Computed values

compound; symmetry; case; method; remark; result
Cmcm SrSn(010) on Cmc21 Sr2Nb2O7(010); -; -; r²SCAN+rVV10; -; "minimum atom–atom distance between film and substrate 2.40 angstrom; potential step due to the interface dipole -1.55 eV"
Fddd TiSi2(111) on Pm-3m MgAg(100), fit 4; -; -; r²SCAN+rVV10; -; "work of separation (WoS) 1.84 J/m2; minimum atom–atom distance between film and substrate 2.46 angstrom; ΔΦ (film relative to the substrate) 0.290 eV"
hexagonal K3Sb(0001) deposited on TiO2(101) [P4_2/mnm]; -; -; r²SCAN+rVV10; -; "work of separation (WoS) 0.550 J/m2; minimum atom–atom distance between film and substrate 2.57 angstrom; potential step due to the interface dipole -2.30 eV"
cubic TiN(100)/tetragonal Rb2HgO2(001); -; -; r²SCAN+rVV10 with HSE06 band edges; this method failed a lab check: a barrier's change between two metals on one substrate; "n-type Schottky barrier height 2.71 eV; p-type Schottky barrier height 0.682 eV"
hexagonal Pr(0001) deposited on orthorhombic InOF(100); -; -; r²SCAN+rVV10; this method failed a lab check: work of separation; work of separation (WoS) 3.76 J/m2
cubic PrHg(110) deposited on rhombohedral InGaZnO4(11-20); -; -; r²SCAN+rVV10; this method failed a lab check: work of separation; work of separation (WoS) 2.18 J/m2
P63/m AcBr3(10-11) on P4mm BaTiO3(100); -; -; r²SCAN+rVV10 with HSE06 band edges; -; "barrier height for holes going from the film to the substrate 0.628 eV; barrier height for electrons going from the substrate to the film 2.27 eV"
orthorhombic Ru5Si3(100) deposited on orthorhombic IrSi(101); -; -; r²SCAN+rVV10; -; "work of separation (WoS) 4.16 J/m2; minimum atom–atom distance between film and substrate 2.27 angstrom; ΔΦ (film relative to the substrate) -0.473 eV"
trigonal PtTe2(0001)/hexagonal AcBr3(10-10); -; -; r²SCAN+rVV10 with HSE06 band edges; this method failed a lab check: a barrier's change between two metals on one substrate; "n-type Schottky barrier height 1.67 eV; p-type Schottky barrier height 3.26 eV"
Zr2Al; I4/mcm; -; r2SCAN; -; bulk modulus B 104 GPa
Mg-terminated KMgF3(001) with a Pd(111) overlayer; -; -; r²SCAN+rVV10 with HSE06 band edges; -; n-type Schottky barrier height 5.24 eV
cubic Sc3InN(110)/monoclinic Cu2GeSe3(010); -; -; r²SCAN+rVV10 with HSE06 band edges; this method failed a lab check: a barrier's change between two metals on one substrate; "n-type Schottky barrier height 0.227 eV; p-type Schottky barrier height 0.256 eV"
W0.5Mo0.5Se2/GeBi2Te4 van der Waals heterostructure; -; -; r²SCAN+rVV10; -; "interlayer binding energy 15.6 meV/Å^2; interlayer distance 3.60 angstrom; interface dipole barrier 0.000161 eV"
tetragonal InGaP2(100) [zincblende (110)] deposited on tetragonal ZnSnAs2(110); -; -; r²SCAN+rVV10; -; "work of separation (WoS) 1.71 J/m2; minimum atom–atom distance between film and substrate 2.35 angstrom; potential step due to the interface dipole 0.195 eV"
RuEuSi2; P2_1/m, no. 11; (100) surface; r2SCAN; -; workfunction 2.74 eV
tetragonal Ti5Si4(001) deposited on tetragonal Ba2ZnN2(001); -; -; r²SCAN+rVV10; this method failed a lab check: work of separation; work of separation (WoS) 2.17 J/m2
SiO2(101) [P4_12_12]/monoclinic As2Te3(100) heterointerface; -; -; r²SCAN+rVV10 with HSE06 band edges; -; "barrier height for holes going from the film to the substrate -3.98 eV; barrier height for electrons going from the substrate to the film 2.91 eV"
Fm-3m PbTe(110) on Fd-3m Si(110), fit 2; -; -; r²SCAN+rVV10 with HSE06 band edges; -; "barrier height for holes going from the film to the substrate 0.0471 eV; barrier height for electrons going from the substrate to the film -0.683 eV"
cubic Na(100) deposited on tetragonal In(001), lattice match 3; -; -; r²SCAN+rVV10; -; "work of separation (WoS) 0.868 J/m2; minimum atom–atom distance between film and substrate 3.05 angstrom; ΔΦ (film relative to the substrate) -1.42 eV"
hexagonal NbN(10-10) deposited on cubic Cs2PtCl6(100); -; -; r²SCAN+rVV10; this method failed a lab check: work of separation; work of separation (WoS) 0.194 J/m2
cubic Nb(110) deposited on tetragonal Mg2NF(001), lattice match 4; -; -; r²SCAN+rVV10; -; "minimum atom–atom distance between film and substrate 2.15 angstrom; potential step due to the interface dipole 2.21 eV"
Fm-3m DyH2(111) on Fm-3m Au(110), fit 3; -; -; r²SCAN+rVV10; -; "work of separation (WoS) 2.31 J/m2; minimum atom–atom distance between film and substrate 1.96 angstrom; ΔΦ (film relative to the substrate) -2.16 eV"
I4/mmm Pt2Si(112) on I41/amd HfSiO4(101); -; -; r²SCAN+rVV10 with HSE06 band edges; this method failed a lab check: a barrier's change between two metals on one substrate; "n-type Schottky barrier height 3.86 eV; p-type Schottky barrier height 3.43 eV"
TiC(110) with an Al3Sc(111) overlayer; -; -; r²SCAN+rVV10; -; interfacial distance 1.66 angstrom
WTi; Cmmm, no. 65; (110) surface; r2SCAN; -; surface energy σ 2.76 J/m2
baddeleyite-type HfO2(111) with an Ir(111) overlayer; -; -; r²SCAN+rVV10 with HSE06 band edges; -; n-type Schottky barrier height 2.39 eV
HfO2(110) [Pca2_1] deposited on orthorhombic P2O5(100); -; -; r²SCAN+rVV10; -; "work of separation (WoS) 0.562 J/m2; minimum atom–atom distance between film and substrate 2.24 angstrom; potential step due to the interface dipole 0.327 eV"
SnSe/HfNCl van der Waals heterostructure; -; -; r²SCAN+rVV10 with HSE06 band edges; this method failed a lab check: barrier for holes; barrier height for holes going from the bottom layer to the top layer -2.81 eV
GaCo2Fe8; C2/m, no. 12; (112) surface; r2SCAN; -; workfunction 4.81 eV
In0.0625Al0.4375Ga0.5Sb/AlSb heterojunction, pseudomorphic on In0.1875Ga0.8125Sb(001); -; -; HSE06 + spin-orbit coupling; -; "barrier height for electrons going from the first layer to the second layer 0.174 eV; barrier height for holes going from the first layer to the second layer 0.278 eV; calculated bandgap of the first layer 1.05 eV; calculated bandgap of the second layer 1.50 eV"
Fm-3m Al(111) on Cmc21 Mg2PN3(100), fit 2; -; -; r²SCAN+rVV10; this method failed a lab check: work of separation; work of separation (WoS) 1.35 J/m2
2L-MgGa2Se4; -; -; r²SCAN+rVV10; -; "normal stiffness 40.8 GPa/nm; shear stiffness 11.1 GPa/nm; vertical separation Δz from the lower layer's top atom to the upper layer's bottom atom 3.27 angstrom"